{"compound": "monoclinic La4Ga2Si3Ge3", "space_group": "C2", "method": "DFT (r2SCAN)", "mean distance from Si to its 3 nearest neighbours [Å]": 2.432, "mean distance from Ge to its 3 nearest neighbours [Å]": 2.471}